Simulation summary

Q: What does r²SCAN give for a freestanding [100]-oriented nanowire, 0.81 nm in diameter, of Ni$_2$Si [Pnma, No. 62] (24 atoms per repeat, as Ni16Si8)?
A: The fraction of bulk bonds broken in the ideal cut (bond cutoff 2.78 Å) is 28 % and the fraction of undercoordinated atoms in the ideal bulk-cut structure is 75 %.